Simulation summary

At the r2SCAN+rVV10 level, PbMgI<sub>4</sub> in P2/m shows an E<sub>form</sub> of -0.96 eV per atom. According to r²SCAN, DyFeNiSi<sub>2</sub> in I-4m2 has an E<sub>form</sub> of -0.72 eV per atom. According to r²SCAN, the (013) facet of LaPtGe<sub>2</sub> in Immm has a workfunction of 3.33 eV. According to HSE06, as a correction to r2SCAN+rVV10, the (010) facet of PbYCuS<sub>3</sub> in Pnma (against: CdTe) has an ionization energy I from DFT-HSE06 of 5.20 eV and a depth of the HSE06 conduction band minimum below the vacuum level of 2.72 eV. According to r2SCAN+U, Pb2MnO6 in P312 has a net magnetic moment μ of 0.00 μB per atom. At the r2SCAN+rVV10 level, the (110) surface of CsCl-type LiPd in Pm-3m shows a workfunction of 3.94 eV. At the r²SCAN level, SiO2: α-quartz with 1 F and 2 H added, in charge state −1, structure c30a23 shows a relative energy (starting structure = 0) of -1.65 eV. According to r²SCAN, Ti<sub>2</sub>Cu<sub>3</sub>P<sub>4</sub> in Pm has a net magnetic moment μ of 0.00 μB per atom. According to r2SCAN+rVV10, the (01-11) facet of MgGeTe<sub>2</sub> in P-3m1 has a specific surface energy of 0.41 J/m2. At the a search for surface states (r2SCAN) level, defect chalcopyrite HgAl<sub>2</sub>S<sub>4</sub> shows a calculated extent of unoccupied surface states into the band gap of 0.00 eV, a calculated extension of filled surface states into the gap from the valence band edge of 0.81 eV and a calculated total in-gap energy width of surface states of 0.81 eV. At the r²SCAN level, BaSc<sub>2</sub>Cu<sub>3</sub> in I4/mmm shows an E<sub>form</sub> of -0.04 eV per atom. At the PBE level, full-Heusler Ru<sub>2</sub>VSi shows a largest local moment of 0.82 μB, a μ_0M_s of 0.00 T, an abs(P(E<sub>F</sub>)) of 0.0 % and an energy of the lowest non-ferromagnetic order relative to the ferromagnetic state of -10 meV per magnetic atom. At the LDA level, NbCu<sub>2</sub>P<sub>2</sub> in P-3m1 shows an average volume per atom of 13.9 Å³/atom. At the r²SCAN level, BaLaAl<sub>6</sub> in Pmma shows an average volume per atom of 24.2 Å³/atom. At the a fit to the RPA's screening (on r2SCAN's bands) level, CdCl2-type CdBr<sub>2</sub> shows an inverse screening length of 1.23 Å⁻¹. According to r2SCAN+rVV10, the (210) surface of RhPb in Pm-3m (remark: perhaps lowered by a distortion) has a specific surface energy of 0.61 J/m2. According to r²SCAN, 1T-Sc<sub>2</sub>CCl<sub>2</sub> has an average volume per atom of 18.7 Å³/atom. According to RPBE, the −0.6% strained Pt/Ir/Ru(0001) surface at a temperature of 125 °C and a pressure of 1 Pa has an E<sub>exch</sub> with layer 2 (minimum) of 0.77 eV and an E<sub>a</sub>(OH + H) of 0.26 eV. At the optB86b-vdW level, Ga<sub>2</sub>Al<sub>2</sub>SeS<sub>5</sub> in Pc shows a net magnetic moment μ of 0.00 μB per atom. According to our DFT code (r2SCAN), the 4H polytype of SiC containing 10^17.5 Al atoms/cm³ and 10^17.2 Sn atoms/cm³ as dopants after growth at 1700 °C in a 10^−1 bar hydrogen ambient with anion share 0.5 (remark: hydrogen from H2 or its compound with the anion, whichever gives it the lower chemical potential) has a log₁₀ of the hole density in cm⁻³ of 17.09, a log10 of the compensating charge concentration in cm⁻³ of 12.39, a log10 of the solubility limit in cm⁻³ of 20.10 and a μ − μ<sub>sat</sub> of 0.614 eV. At the PBE level, La<sub>3</sub>Sc in Pm-3m shows a net magnetic moment μ of 0.00 μB per atom. According to VASP (PBEsol with hybrid band edges), 5% MgTe-alloyed ZnTe:P (N_P = 10^17.1 cm⁻³, T<sub>growth</sub> = 700 °C, anion share = 1) has a log₁₀ of the hole density in cm⁻³ of 17.07, a log10 of the compensating charge concentration in cm⁻³ of 13.52 and a μ − μ<sub>sat</sub> of -0.174 eV. According to r2SCAN+rVV10, NaRuAs in P4/nmm has a density of 5.87 g/cm3, an atomization energy per atom of 4.10 eV per atom and a density of states at the Fermi level of 0.266 per eV per atom. According to r²SCAN, MgNiSi in Pnma has a density of 4.45 g/cm3, a formation energy ΔE<sub>cp</sub> relative to the most competing phases of 35 meV atom⁻¹, an atomization energy per atom of 4.07 eV per atom and a density of states at the Fermi level of 0.34 per eV per atom.